When FeSi-type cobalt monosilicide is calculated with LAK (remark: not checked against measurements), the AFS (sum of spin-up and spin-down) is 2.36 Å⁻², the ⟨vF⟩ is 1.72 ×10⁵ m/s and the g(EF), electronic density of states per atom at the Fermi level is 0.129 states/(eV atom).
We ran LAK on Re3N (#187) (remark: not checked against measurements) and found that its AFS (sum of spin-up and spin-down) is 35.6 Å⁻², its ⟨vF⟩ is 6.86 ×10⁵ m/s and its g(EF), electronic density of states per atom at the Fermi level is 0.407 states/(eV atom).
We ran r²SCAN (VASP) on Li2AuGa (#216) (remark: not checked against measurements) and found that its AFS (sum of spin-up and spin-down) is 34.0 Å⁻², its ⟨vF⟩ is 11.3 ×10⁵ m/s and its g(EF), electronic density of states per atom at the Fermi level is 0.285 states/(eV atom).
We ran DFT-PBEsol on B2 RhBe (remark: not checked against measurements) and found that its AFS (sum of spin-up and spin-down) is 58.4 Å⁻², its ⟨vF⟩ is 8.11 ×10⁵ m/s and its g(EF), electronic density of states per atom at the Fermi level is 0.706 states/(eV atom).
When A15 Mo3Sn (#223) is calculated with LAK (remark: not checked against measurements), the AFS (sum of spin-up and spin-down) is 31.1 Å⁻², the ⟨vF⟩ is 6.01 ×10⁵ m/s and the g(EF), electronic density of states per atom at the Fermi level is 0.542 states/(eV atom).
We ran LAK on LaPd2Si2 (#139) (remark: not checked against measurements) and found that its AFS (sum of spin-up and spin-down) is 25.0 Å⁻², its ⟨vF⟩ is 7.00 ×10⁵ m/s and its g(EF), electronic density of states per atom at the Fermi level is 0.425 states/(eV atom).
When β1-Cu3Al (#225) is calculated with RPBE (remark: not checked against measurements; the lattice has imaginary phonons at 295 K in one or more functionals), the AFS (sum of spin-up and spin-down) is 41.4 Å⁻², the ⟨vF⟩ is 11.9 ×10⁵ m/s and the g(EF), electronic density of states per atom at the Fermi level is 0.280 states/(eV atom).
When epsilon1-tricopper germanide (#59) (with lattice parameters ordered a < b) is calculated with DFT-HSE06 (remark: not checked against measurements), the AFS (sum of spin-up and spin-down) is 32.1 Å⁻², the ⟨vF⟩ is 11.9 ×10⁵ m/s and the g(EF), electronic density of states per atom at the Fermi level is 0.214 states/(eV atom).
We ran DFT-r2SCAN on B2 AgZn (remark: not checked against measurements) and found that its AFS (sum of spin-up and spin-down) is 37.5 Å⁻², its ⟨vF⟩ is 15.5 ×10⁵ m/s and its g(EF), electronic density of states per atom at the Fermi level is 0.234 states/(eV atom).
We ran DFT-r2SCAN on H-phase Ti2AlN (remark: not checked against measurements) and found that its AFS (sum of spin-up and spin-down) is 22.2 Å⁻², its ⟨vF⟩ is 4.34 ×10⁵ m/s and its g(EF), electronic density of states per atom at the Fermi level is 0.458 states/(eV atom).
When ZrNi2Al5 (#139) is calculated with TASK (remark: not checked against measurements), the AFS (sum of spin-up and spin-down) is 17.9 Å⁻², the ⟨vF⟩ is 6.36 ×10⁵ m/s and the g(EF), electronic density of states per atom at the Fermi level is 0.267 states/(eV atom).
We ran r²SCAN + SOC on CaCu5 (#191) (remark: not checked against measurements) and found that its AFS (sum of spin-up and spin-down) is 31.5 Å⁻², its ⟨vF⟩ is 8.45 ×10⁵ m/s and its g(EF), electronic density of states per atom at the Fermi level is 0.366 states/(eV atom).
When MoP (P-6m2) is calculated with DFT-PBEsol (remark: not checked against measurements), the AFS (sum of spin-up and spin-down) is 27.8 Å⁻², the ⟨vF⟩ is 6.95 ×10⁵ m/s and the g(EF), electronic density of states per atom at the Fermi level is 0.380 states/(eV atom).
We ran r²SCAN + SOC on 4H-metallic silver (#194) (remark: not checked against measurements) and found that its AFS (sum of spin-up and spin-down) is 35.5 Å⁻², its ⟨vF⟩ is 14.7 ×10⁵ m/s and its g(EF), electronic density of states per atom at the Fermi level is 0.266 states/(eV atom).
When anti-post-perovskite V3PN is calculated with LAK (remark: not checked against measurements), the AFS (sum of spin-up and spin-down) is 25.4 Å⁻², the ⟨vF⟩ is 3.25 ×10⁵ m/s and the g(EF), electronic density of states per atom at the Fermi level is 0.586 states/(eV atom).
We ran TASK on MoIr3 (#194) (remark: not checked against measurements) and found that its AFS (sum of spin-up and spin-down) is 33.8 Å⁻², its ⟨vF⟩ is 6.07 ×10⁵ m/s and its g(EF), electronic density of states per atom at the Fermi level is 0.551 states/(eV atom).
When LiPt (P-6m2) is calculated with LAK (remark: not checked against measurements), the AFS (sum of spin-up and spin-down) is 31.3 Å⁻², the ⟨vF⟩ is 9.91 ×10⁵ m/s and the g(EF), electronic density of states per atom at the Fermi level is 0.281 states/(eV atom).
We ran DFT-HSE06 on B19 WIr (#51) (remark: not checked against measurements) and found that its AFS (sum of spin-up and spin-down) is 39.3 Å⁻², its ⟨vF⟩ is 7.87 ×10⁵ m/s and its g(EF), electronic density of states per atom at the Fermi level is 0.508 states/(eV atom).
When VIr3 (Pm-3m) is calculated with DFT-HSE06 (remark: not checked against measurements; this method has a lower state, which isn't used), the AFS (sum of spin-up and spin-down) is 27.0 Å⁻², the ⟨vF⟩ is 8.13 ×10⁵ m/s and the g(EF), electronic density of states per atom at the Fermi level is 0.317 states/(eV atom).
We ran DFT-PBEsol on orthorhombic iridium monosilicide (remark: not checked against measurements; the lattice has imaginary phonons at 295 K in one or more functionals) and found that its AFS (sum of spin-up and spin-down) is 18.0 Å⁻², its ⟨vF⟩ is 4.66 ×10⁵ m/s and its g(EF), electronic density of states per atom at the Fermi level is 0.346 states/(eV atom).
We ran DFT-PBEsol on L12 NbRu3 (Pm-3m) (remark: not checked against measurements) and found that its AFS (sum of spin-up and spin-down) is 63.9 Å⁻², its ⟨vF⟩ is 6.31 ×10⁵ m/s and its g(EF), electronic density of states per atom at the Fermi level is 1.05 states/(eV atom).
When LiPd2Sn (Fm-3m) is calculated with RPBE (remark: not checked against measurements; the lattice has imaginary phonons at 295 K in one or more functionals), the AFS (sum of spin-up and spin-down) is 35.4 Å⁻², the ⟨vF⟩ is 8.92 ×10⁵ m/s and the g(EF), electronic density of states per atom at the Fermi level is 0.414 states/(eV atom).
When YRh2Si2 (I4/mmm) is calculated with DFT-HSE06 (remark: not checked against measurements), the AFS (sum of spin-up and spin-down) is 18.6 Å⁻², the ⟨vF⟩ is 7.29 ×10⁵ m/s and the g(EF), electronic density of states per atom at the Fermi level is 0.355 states/(eV atom).
We ran r²SCAN + SOC on Rh2Si (#62) (remark: not checked against measurements) and found that its AFS (sum of spin-up and spin-down) is 20.5 Å⁻², its ⟨vF⟩ is 2.65 ×10⁵ m/s and its g(EF), electronic density of states per atom at the Fermi level is 0.773 states/(eV atom).